DFT results

At the GGA-PBEsol level, a substitutional magnesium impurity at the silver site (Mg(Ag)) in AgZn2GaO4 (I-42m) (1 in 4) shows a density of states within about 0.4 eV of the Fermi energy of 0.046 states/eV per atom.

According to r2SCAN+rVV10, a (10-10)-oriented surface of Rb2LiCrBr6 (P-3m1) (18.9 Å film) has a total magnetic moment per atom of 0.30 μ_B/atom.

According to r²SCAN, Hg substituting for Al in La2ScAlO6 (P21/c) (1 in 4) has a net μ_spin per cell of 1 Bohr magnetons and a largest atomic spin magnetic moment of 0.272 Bohr magnetons.

At the HSE06 level, a (100)-oriented surface of HgZn4Te5 (I-4m2) (8.7 Å film) shows a computed energy gap of 2.06 eV.

According to HSE06, a neutral sulfur-site vacancy (V(S)) (site 2 of 2) in Sc4SeS3 (P6_3/mmc) (48-atom cell) has a density of states within about 0.4 eV of the Fermi energy of 0.378 states/eV per atom.

According to HSE06, TaNiAl6 (C2) has a computed energy gap of 0.00 eV.

At the r2SCAN+rVV10 level, a substitutional hafnium impurity at the lutetium site (Hf(Lu)) in M'-LuTaO4 (1 in 4) shows a computed maximum gap around the Fermi energy of 3.900 eV and a computed electronic gap between occupied and empty levels of 0.252 eV.

According to GGA-PBEsol, a (100)-oriented surface of CsRb2MgBr5 (Immm) (7.9 Å film) has a computed E_g^dir of 2.995 eV.

According to r²SCAN, a neutral C vacancy (site 2 of 6) in TiMoSiC3 (P3m1) (48-atom cell, from the pure elements) (remark: doubtful) has a formation energy of -0.23 eV.

According to r²SCAN, neutral interstitial oxygen (O(i)) in TiBr2I (Amm2) (32-atom cell, from the pure elements) (remark: doubtful: it includes the strain energy of another functional's geometry) has a formation energy of -2.18 eV.

At the PET-OMat-S (machine-learned potential) level, the (11-20) surface of V2ZnN (R-3m) (4.3 Å film) shows a surface formation energy of 2.06 J/m2.

At the HSE12 level, a neutral fluorine-site vacancy (v(F)) in BaV2F6 (P-31m) (27-atom cell) (remark: not the ground state) shows a computed maximum gap around the Fermi energy of 2.617 eV, a computed electronic gap between occupied and empty levels of 2.617 eV, a net μ_spin per cell of 19 Bohr magnetons and a largest atomic spin magnetic moment of 2.507 Bohr magnetons.

At the HSE06 level, the (010) surface of PdAu2Sn4 (C2/m) (8.3 Å film) shows a work function φ of 4.39 eV.

According to GGA-PBEsol, a substitutional selenium impurity at the oxygen site (Se(O)) (site 1 of 3) in high-pressure UO3 (1 in 24) has a cell parameter a of 5.199 Å, a cell length b of 5.562 Å, a unit cell dimension c of 7.567 Å, an average distance from the dopant site to its nearest neighbor of 2.591 Å and a relative variation of the volume per atom of 3.631 %.

At the HSE06 level, the (100) surface of BaH2TeO2F4 (Pmn21) (4.1 Å film) shows a valence band maximum below the vacuum level of 7.73 eV.

According to r²SCAN, a (010)-oriented surface of W4Ni3 (Cm) (5.3 Å film) (remark: doubtful: the cells may differ in a second way, such as a distortion that only some of them made, so their differences needn't come from the stated change) has a work function φ of 4.29 eV.

At the TASK level, a (100)-oriented surface of MgSeO3 (Pnma) (5.9 Å film) shows a valence band maximum below the vacuum level of 6.82 eV.

According to HSE06, a (110)-oriented surface of Hf4MnRh3 (P4/mmm) (9.1 Å film) (remark: doubtful: it includes the strain energy of another functional's geometry) has a surface formation energy of 1.86 J/m2.

According to MACE-MPA-0 (machine-learned potential), the (110) surface of Li2CdTl (F-43m) (4.8 Å film) has a surface formation energy of 0.51 J/m2.

At the r²SCAN level, a neutral copper-site vacancy (V(Cu)) in Gd3Cu3Sb4 (I-43d) (40-atom cell, from the pure elements) shows a formation energy of 0.36 eV.

At the r²SCAN level, PdAu7Ag4 (P-1) shows a cell parameter a of 4.993 Å, a cell length b of 5.826 Å and a unit cell dimension c of 7.626 Å.

According to r²SCAN, a (100)-oriented surface of TaPt2Ni (Pmmn) (4.4 Å film) has a computed energy gap of 0.00 eV.

At the r²SCAN level, a substitutional hafnium impurity at the vanadium site (Hf(V)) in A15 V3Pt (Pm-3n) (4.17% Hf) shows a density of states within about 0.4 eV of the Fermi energy of 1.119 states/eV per atom.

At the GGA-PBEsol level, a substitutional arsenic impurity at the cadmium site (As(Cd)) in CdSe (Fm-3m) (1 in 16) shows a density of states within about 0.4 eV of the Fermi energy of 0.100 states/eV per atom.

At the GGA-PBEsol level, a substitutional ruthenium impurity at the gallium site (Ru(Ga)) in alpha-AgGaO2 (R-3m) (1 in 7) shows a net μ_spin per cell of 1.074 Bohr magnetons.

According to r2SCAN-L, Ta2W3C5 (P-6m2) has a density of states within about 0.4 eV of the Fermi energy of 0.434 states/eV per atom.

At the GGA-PBEsol level, Sr2Sc4SO7 (C2/m) shows an enthalpy of formation of -3.22 eV atom⁻¹.

At the r²SCAN level, the (11-20) surface of KZnP (P63/mmc) (6.1 Å film) shows a valence band maximum below the vacuum level of 4.08 eV.

According to r²SCAN, a substitutional cadmium impurity at the nickel site (Cd(Ni)) (site 1 of 2) in alpha-NiMoO4 (1 in 4) has a net μ_spin per cell of 6 Bohr magnetons and a largest atomic spin magnetic moment of 1.669 Bohr magnetons.

According to SOGGA, a substitutional gallium impurity at the tin site (Ga(Sn)) in PtAu2Sn3 (R-3c) (1 in 12) (remark: doubtful: it includes the strain energy of another functional's geometry) has an energy of substitution of 0.16 eV.

At the mBEEF level, a (100) film of YNi2Zn4 (about 10 Å thick (on the ordered crystal's own axes)) shows a work function φ of 4.13 eV.

At the r²SCAN level, a neutral niobium-site vacancy (V(Nb)) (next to 12 Fe, 1 Nb and 3 Y) in YNb3Fe8 (P3m1) (36-atom cell) shows a density of states within about 0.4 eV of the Fermi energy of 0.865 states/eV per atom, an electron spin polarization in an energy window around E_F of -1.74 %, a net μ_spin per cell of 47.01 Bohr magnetons and a largest atomic spin magnetic moment of 2.616 Bohr magnetons.